amorphous InGaZnO4 with 6.9 OH per nm², surface Ga atom (bonded to 3 O, and to Br of the adsorbate; 1.1 Å below the adsorbate-free surface's top heavy atom) beside reacted HBr (split into Br (on Ga) and H (on O)), coverage 0.86 per nm² | r²SCAN+rVV10 (remark: one small patch, and a learned potential made the glass; the surface is metastable, as it has a lower form; other products may be lower) | minimum bond distance r_min(Ga–O): 1.82 angstrom | longest Ga–O bond length: 1.90 angstrom | substrate–adsorbate bond distance d(Ga–Br): 2.35 angstrom